1. gaseous CrO2(CH3O)Cl: ωB97X-D3(BJ) molecular dipole moment 3.19 D
2. gaseous Fe2(C4H8S2)(CO)6 (C4H8S2 has SMILES CCC([S-])C[S-]), from the crystal, s.g. P-1, 4 f.u./primitive cell, disorder removed (ordered model): rev-vdW-DF2 molecular dipole moment 4.82 D, average iron–carbon bond length 1.772 Å, average iron–sulfur bond length 2.242 Å, mean Fe···Fe distance of bridged pairs 2.507 Å
3. gaseous Rh(CH3N(CH3)NH)F5: ωB97X-D3(BJ) (remark: a species has a lower, rearranged form) molecular dipole moment 16.68 D
4. gaseous Sn(NH2)4: ωB97X-D3(BJ) molecular dipole moment 0.04 D